crystal  case  theory  remark  ΔEB(Ti 2p3/2) relative to the substrate line [eV]
anatase TiO2(001) hydroxylated to 4.7 terminal OH groups/nm²  surface Ti atom (bonded to 6 O; 1.6 Å below the adsorbate-free surface's top heavy atom) beside reacted MeSO3H (split into CH3O3S (on Ti) and H (on O)), θ = 0.78 nm⁻²  PBEsol ΔSCF on r2SCAN+rVV10 geometries  its lab check passed, but had no case like this; the real surface's full reconstruction is left out; other products may be lower; less sure for a transition metal in a compound  -0.15